Sc- and Cl-doped o-ZrO2 (Pca2₁), Sc on 6.25% of cation sites and Cl on 3.12% of anion sites, stress-free, one quasi-random Zr30Sc2O62Cl2 cell, uniform polarization reversal through the tetragonal structure by r²SCAN+rVV10 (remark: not checked against measurements) -> polarization reversal barrier 64.2 meV per formula unit, end-point energy difference of the switching path (final minus initial) at fixed dopant arrangement 19.8 meV per formula unit, spontaneous polarization P_s (half the switched charge along c) 51.3 μC/cm²
polar orthorhombic Hf0.5Zr0.5O2 doped with 6.25% La (cation-site basis) with both compensating (1.56%) and uncompensated (3.12%) vacancies on the O sites, stress-free, one quasi-random Hf15Zr15La2O61 cell, uniform polarization reversal with oxygen crossing the cation planes, through Pbcm by r²SCAN+rVV10 (remark: not checked against measurements) -> polarization reversal barrier 123.0 meV per formula unit, end-point energy difference of the switching path (final minus initial) at fixed dopant arrangement 12.1 meV per formula unit, spontaneous polarization P_s (half the switched charge along c) 63.1 μC/cm²
wurtzite-structure AlN with 8.33% of its cation sites occupied by Y, (0001) film at 0% biaxial strain, one quasi-random Al44Y4N48 cell, uniform polarization reversal through the layered hexagonal structure by r2SCAN (remark: not checked against measurements) -> polarization reversal barrier 412.1 meV per formula unit, end-point energy difference of the switching path (final minus initial) at fixed dopant arrangement 0.6 meV per formula unit
strontium-doped Hf0.5Zr0.5O2 in the polar Pca2_1 phase, Sr on 3.12% of cation sites with compensating V_O on 1.56% of O sites, (001) film at +2% biaxial strain, one quasi-random Zr16Hf15SrO63 cell, uniform polarization reversal with the polar and spacer layers swapping roles by PBEsol (remark: not checked against measurements) -> polarization reversal barrier 16.7 meV per formula unit, end-point energy difference of the switching path (final minus initial) at fixed dopant arrangement 11.7 meV per formula unit, spontaneous polarization P_s (half the switched charge along c) 42.6 μC/cm²
polar orthorhombic (Pca21) ZrO2 with Al on 6.25% of the cation sites, Si on 3.12% of the cation sites and compensating vacancies on 1.56% of the O sites, stress-free, one quasi-random Zr29Al2SiO63 cell, uniform polarization reversal with oxygen crossing the cation planes, through Pbcm by PBEsol (remark: not checked against measurements; the polar phase is strongly distorted) -> polarization reversal barrier 142.1 meV per formula unit, end-point energy difference of the switching path (final minus initial) at fixed dopant arrangement 16.8 meV per formula unit, spontaneous polarization P_s (half the switched charge along c) 81.8 μC/cm²
polar orthorhombic (Pca21) Hf0.5Zr0.5O2, (101) film at -1% biaxial strain, one quasi-random Hf16Zr16O64 cell, uniform polarization reversal through the tetragonal structure by LDA (remark: not checked against measurements) -> polarization reversal barrier 61.5 meV per formula unit, spontaneous polarization P_s (half the switched charge along c) 58.9 μC/cm²
Zn-Si co-doped wurtzite AlN with 16.7% Zn and 16.7% Si on the cation sites, (0001) film at +3% biaxial strain, one quasi-random Al32Zn8Si8N48 cell, lowest unconstrained path found for polarization reversal in 48 formula units by r2SCAN (remark: not checked against measurements) -> polarization reversal barrier 81.1 meV per formula unit
Li-Ti co-doped wurtzite GaN with 8.33% Li and 16.7% Ti on the cation sites, stress-free, one quasi-random Ga36Ti8Li4N48 cell, lowest unconstrained path found for polarization reversal in 48 formula units by r²SCAN+rVV10 (remark: not checked against measurements) -> polarization reversal barrier 81.1 meV per formula unit